DFT results

CuH₆N₂Br (space group C2/c), lead-on-copper substitution, 1 out of 4 by HSE06+D3(BJ) (remark: doubtful: it includes the strain energy of another functional's geometry) -> energy of substitution 0.92 eV
D022 titanium trialuminide, molybdenum-on-titanium substitution, 1 out of 9 by SOGGA -> energy of substitution 0.26 eV
NaCl-type indium monotelluride, tungsten-on-indium substitution, 1 out of 16 by AM05 (remark: doubtful: it includes the strain energy of another functional's geometry) -> energy of substitution 2.37 eV
Zr3GeO8 (space group I-42m), Ag substituting for Ge, 1 in 4 by r2SCAN -> energy of substitution 8.20 eV
Ga2Se2Te (space group I41md), Bi substituting for Te, 1 in 6 by SCAN+rVV10 (remark: doubtful: it includes the strain energy of another functional's geometry) -> energy of substitution 1.36 eV
InMgSrBa (space group F-43m), silver-on-magnesium substitution, 1 out of 8 by r2SCAN+SOC (remark: doubtful: it includes the strain energy of another functional's geometry) -> energy of substitution -0.21 eV
Sn5Ge2Si5 (space group Pm), Ga substituting for Sn (next to 1 Ge and 3 Sn), 1 in 10 by PET-OMat-S (machine-learned potential) -> energy of substitution -0.31 eV
fcc Fe (space group Fm-3m), Au substituting for Fe, 1 in 27 by PBEsol (remark: doubtful) -> energy of substitution 1.09 eV
SnS (tin(II) sulfide) (space group P4/m), tellurium-on-sulfur substitution (site 1 of 2), 1 out of 16 by HSE06 (remark: doubtful: it includes the strain energy of another functional's geometry) -> energy of substitution 0.44 eV
orthorhombic CaTiO3 (space group Pnma), V substituting for Ti, 1 in 8 by HSE06 (remark: doubtful: it includes the strain energy of another functional's geometry) -> energy of substitution 1.93 eV
GaIn₂Sc₃N₆ (space group P-3m1), carbon-on-nitrogen substitution (next to 3 Ga and 3 In), 1 out of 18 by r2SCAN -> energy of substitution 3.17 eV
Ti2TaSn (space group P42/mmc), Zr substituting for Ti, 1 in 16 by r2SCAN -> energy of substitution 0.05 eV
tetragonal YC2 (space group I4/mmm), Na substituting for Y, 1 in 8 by LDA (remark: doubtful: it includes the strain energy of another functional's geometry) -> energy of substitution 3.23 eV
A15 Ta3Au (space group Pm-3n), Be substituting for Au, 1 in 8 by rMS-RPBEl (remark: doubtful: it includes the strain energy of another functional's geometry) -> energy of substitution 0.39 eV
Ca2MgCu3As4 (space group C222), Co substituting for Cu (4-fold site), 1 in 9 by HSE06 (remark: doubtful: it includes the strain energy of another functional's geometry) -> energy of substitution 0.15 eV
InAgBa₄ (space group P4/mmm), cadmium-on-silver substitution, 1 out of 4 by PET-OMAD-S (machine-learned potential) -> energy of substitution -0.25 eV
Nb₅Ba₂O₉ (space group P4/mmm), sodium-on-niobium substitution (5-fold site), 1 out of 10 by PET-OMat-S (machine-learned potential) -> energy of substitution 0.56 eV
Sc12TiAl3 (space group P4/mmm), Ta substituting for Sc (site 1 of 5), 1 in 24 by r2SCAN+SOC (remark: doubtful: it includes the strain energy of another functional's geometry) -> energy of substitution 0.31 eV
monoclinic BaBiO3 (space group C2/m), W substituting for Bi (site 2 of 2), 1 in 6 by PBEsol -> energy of substitution -5.41 eV
YPtPdIn (space group F-43m), Zn substituting for Pt, 1 in 8 by PET-MAD-S 1.6 (machine-learned potential) -> energy of substitution 1.25 eV
Au4Cu5 (space group I4/mmm), Pt substituting for Cu (next to 6 Au and 6 Cu), 1 in 15 by LDA (remark: doubtful: it includes the strain energy of another functional's geometry) -> energy of substitution -0.09 eV
LaSAt (space group R-3m), Cl substituting for S, 1 in 8 by r2SCAN+D3(BJ) -> energy of substitution 0.70 eV
TlCoB2O6 (space group R-3), Ni substituting for Co, 1 in 4 by r2SCAN+rVV10 (remark: doubtful: the cells may be in different spin or electronic states, so their differences needn't come from the stated change) -> energy of substitution 2.40 eV
Al₄Cu₃AgLa₂ (space group P-4m2), gold-on-silver substitution, 1 out of 4 by PBEsol -> energy of substitution -1.00 eV